PET-MAD-S 1.6 (machine-learned potential) predicts that a neutral La vacancy defect (site 1 of 2) in La$_2$ScZrAs$_4$ (space group P2/m) (32 atoms per supercell, pure elements as reference) has a defect formation energy of 4.18 eV.
PBEsol predicts that a (1 1 0) slab of TiVCrMn (space group P4mm) (6.1 Å thick film) (remark: doubtful) has a work function of 4.70 eV.
PBEsol predicts that a neutral V vacancy (site 2 of 4) in V6WMo (space group Amm2) (32-atom cell, from the pure elements) has a defect formation energy of 3.28 eV.
GW (G0W0 from r2SCAN) predicts that a sheet of GaSeF (space group Pnnm) (1 layer) has a calculated smallest direct gap of 5.616 eV.
r2SCAN+SOC predicts that Y$_5$CuGa$_4$ (space group P4/mmm) (remark: doubtful: it includes the strain energy of another functional's geometry) has an energy of formation of -0.58 eV per atom.
optB88-vdW gives Au substituting for Pd in RhPd3As8 (space group R-3) (1 in 6) a density of states within about 0.4 eV of the Fermi level of 0.286 states/eV per atom.
r2SCAN+rVV10 predicts that a (10$\bar{1}$0) slab of Ca$_2$MgAg$_3$ (space group P$\bar{3}$m1) (13.0 Å thick film) (remark: doubtful) has a density of states within about 0.2 eV of the Fermi level of 0.562 states/eV per atom.
PET-OMat-S (machine-learned potential) predicts that CdAlSbS (space group R3m) has an energy of formation of -0.44 eV per atom.
PBEsol gives a (0 1 0) slab of Mn$_6$Co$_5$Ga (space group Cmmm) (18.1 Å thick film) a density of states within about 0.2 eV of the Fermi level of 0.895 states/eV per atom, a spin polarisation near the Fermi level of 43.46 % and a largest spin moment on one atom of 3.257 μB.
r2SCAN predicts that a (1 0 0) slab of NbAu$_4$ (space group I4/m) (9.6 Å thick film) has a surface energy of 1.57 J/m².
r2SCAN predicts that the (001) surface of Ni6AuZn5 (space group P2/m) (6.2 Å film) (remark: doubtful: the cell's symmetry or starting geometry may have kept it from a lower structure) has a work function of 4.86 eV.
PBEsol predicts that Be substituting for Sb (6-fold site) in Sb$_4$Te$_3$ (space group R$\bar{3}$m) (1 in every 16 substituted) has a substitution energy of 0.38 eV.